Simulation summary

## BeCuGaS3 (space group Cm)
PBEsol results
lowest Γ-point phonon frequency excluding acoustic modes (imaginary reported as negative): 88.11 cm⁻¹
mean high-frequency relative permittivity: 7.363
n$_{∞}$ (orientational average): 2.713

## MgPbF$_{6}$ (space group Fm$\bar{3}$m)
r2SCAN results
lowest Γ-point phonon frequency excluding acoustic modes (imaginary reported as negative): -58.07 cm⁻¹
mean high-frequency relative permittivity: 2.048
n$_{∞}$ (orientational average): 1.431
extraordinary minus ordinary refractive index: 0.000

## beta-ZrSi (space group Cmcm)
HSE06 results
lowest Γ-point phonon frequency excluding acoustic modes (imaginary reported as negative): 161.5 cm⁻¹

## InAl$_{2}$SbAs$_{2}$ (space group Immm)
PET-OMAD-S (machine-learned potential) results
lowest Γ-point phonon frequency excluding acoustic modes (imaginary reported as negative): -83.02 cm⁻¹

## TaRuCo (space group P6$_{3}$/mmc), uniaxial strain ε = -3% along [0001]
r2SCAN results
lowest Γ-point phonon frequency excluding acoustic modes (imaginary reported as negative): 86.97 cm⁻¹

## HfTi$_{2}$O (space group Cmmm)
LDA results
lowest Γ-point phonon frequency excluding acoustic modes (imaginary reported as negative): 160.9 cm⁻¹

## RbScO$_{2}$ (space group P6$_{3}$/mmc), pressurized to 1.5 GPa
PET-OMAD-S (machine-learned potential) results
lowest Γ-point phonon frequency excluding acoustic modes (imaginary reported as negative): 70.33 cm⁻¹

## LaYO4 (space group P1)
PBEsol results
lowest Γ-point phonon frequency excluding acoustic modes (imaginary reported as negative): 121.7 cm⁻¹
mean high-frequency relative permittivity: 4.375
n$_{∞}$ (orientational average): 2.092

## Al2BPAs2 (space group P3m1), at 6 GPa
r2SCAN results
lowest Γ-point phonon frequency excluding acoustic modes (imaginary reported as negative): 63.22 cm⁻¹
isotropic average of the lattice thermal conductivity tensor at 300 K: 22.70 W/mK
phonon thermal conductivity κ$_{ph}$ in the plane normal to c at 300 K: 23.10 W/mK
lattice contribution to the c-axis thermal conductivity at 300 K: 21.90 W/mK
mean κ$_{lat}$ of the monoisotopic crystal at T = 300 K: 22.73 W/mK

## InGa3P4 (space group R3m), on the lattice of InGa3As4
r2SCAN results
lowest Γ-point phonon frequency excluding acoustic modes (imaginary reported as negative): 57.28 cm⁻¹

## Mg$_{3}$Mn$_{2}$HgSe$_{6}$ (space group P3m1)
HSE06 results
remark: not the ground state
lowest Γ-point phonon frequency excluding acoustic modes (imaginary reported as negative): 22.71 cm⁻¹

## GeS$_{2}$ (space group I$\bar{4}$2d), under biaxial strain of +3% in the (001) plane
r2SCAN results
lowest Γ-point phonon frequency excluding acoustic modes (imaginary reported as negative): 99.32 cm⁻¹

## ZrVSb (space group I4/mmm)
PBEsol results
lowest Γ-point phonon frequency excluding acoustic modes (imaginary reported as negative): 94.08 cm⁻¹

## fluorite-type AuIn$_{2}$, +1% biaxial strain parallel to (110), zero out-of-plane strain
r2SCAN results
lowest Γ-point phonon frequency excluding acoustic modes (imaginary reported as negative): 108.3 cm⁻¹

## CaMgAl (space group P$\bar{6}$2m)
PBEsol results
lowest Γ-point phonon frequency excluding acoustic modes (imaginary reported as negative): 120.3 cm⁻¹
ρ$_{ab}$ (phonon-limited, 300 K): 39.37 μΩ-cm
c-axis ρ$_{e}$-ph at 300 K: 19.25 μΩ-cm
e-ph coupling constant: 0.366
electron mean free path at 300 K: 6.620 nm

## full-Heusler Ba$_{2}$AuSb
HSE06 results
lowest Γ-point phonon frequency excluding acoustic modes (imaginary reported as negative): 40.54 cm⁻¹

## GeZr$_{3}$C$_{3}$Sn (space group Amm2)
PET-MAD-S 1.6 (machine-learned potential) results
lowest Γ-point phonon frequency excluding acoustic modes (imaginary reported as negative): 58.25 cm⁻¹

## CsLaPbF$_{6}$ (space group P3)
PBEsol results
lowest Γ-point phonon frequency excluding acoustic modes (imaginary reported as negative): 34.42 cm⁻¹
mean high-frequency relative permittivity: 3.046
n$_{∞}$ (orientational average): 1.745
extraordinary minus ordinary refractive index: 0.024

## AgCdInSe3 (space group Cm)
PET-OMat-S (machine-learned potential) results
lowest Γ-point phonon frequency excluding acoustic modes (imaginary reported as negative): 29.43 cm⁻¹
isotropic average of the lattice thermal conductivity tensor at 300 K: 1.669 W/mK
mean κ$_{lat}$ of the monoisotopic crystal at T = 300 K: 1.675 W/mK

## AlSiTe$_{3}$ (space group C2/m), under biaxial strain of +1.5% in the (001) plane
LDA results
lowest Γ-point phonon frequency excluding acoustic modes (imaginary reported as negative): 63.67 cm⁻¹

## PbSnSSe (space group R3m), pressurized to 4.5 GPa
PBEsol results
lowest Γ-point phonon frequency excluding acoustic modes (imaginary reported as negative): 75.20 cm⁻¹

## Zr$_{4}$AgGa (space group I422)
HISS results
lowest Γ-point phonon frequency excluding acoustic modes (imaginary reported as negative): 112.1 cm⁻¹

## Nb$_{2}$Ag (space group I4/mmm)
AM05 results
lowest Γ-point phonon frequency excluding acoustic modes (imaginary reported as negative): 113.0 cm⁻¹

## Mg3NBi (space group Pm-3m), at 5 GPa
r2SCAN results
lowest Γ-point phonon frequency excluding acoustic modes (imaginary reported as negative): 156.6 cm⁻¹
isotropic average of the lattice thermal conductivity tensor at 300 K: 9.095 W/mK
mean κ$_{lat}$ of the monoisotopic crystal at T = 300 K: 9.335 W/mK

## CoSn$_{2}$ (space group Fm$\bar{3}$m), under biaxial strain of -0.5% in the (001) plane
MACE-MPA-0 (machine-learned potential) results
lowest Γ-point phonon frequency excluding acoustic modes (imaginary reported as negative): 146.3 cm⁻¹

## SbOCl$_{2}$Br (space group C2/m)
vdW-DF-C09 results
lowest Γ-point phonon frequency excluding acoustic modes (imaginary reported as negative): 37.90 cm⁻¹

## Sn$_{3}$S$_{2}$Se$_{4}$ (space group P$\bar{3}$m1)
LDA results
lowest Γ-point phonon frequency excluding acoustic modes (imaginary reported as negative): 21.59 cm⁻¹

## AgAlC4N4 (space group P-43m)
PBEsol results
lowest Γ-point phonon frequency excluding acoustic modes (imaginary reported as negative): 45.38 cm⁻¹
mean high-frequency relative permittivity: 2.374
n$_{∞}$ (orientational average): 1.541
extraordinary minus ordinary refractive index: 0.000

## V$_{2}$Ni (space group P$\bar{3}$m1)
PBEsol results
lowest Γ-point phonon frequency excluding acoustic modes (imaginary reported as negative): 128.8 cm⁻¹

## VMoPt$_{4}$ (space group Pmmm), lattice parameters set to NbMoPt$_{4}$ values
PET-MAD-S 1.6 (machine-learned potential) results
lowest Γ-point phonon frequency excluding acoustic modes (imaginary reported as negative): 67.05 cm⁻¹

## Zn$_{2}$PtAg (space group P4/mmm)
PET-MAD-S 1.6 (machine-learned potential) results
lowest Γ-point phonon frequency excluding acoustic modes (imaginary reported as negative): 71.67 cm⁻¹

## wurtz-kesterite Cu$_{2}$ZnSiS$_{4}$, uniaxial strain ε = +1% along [100]
PBEsol results
lowest Γ-point phonon frequency excluding acoustic modes (imaginary reported as negative): 68.21 cm⁻¹
mean high-frequency relative permittivity: 7.775
n$_{∞}$ (orientational average): 2.788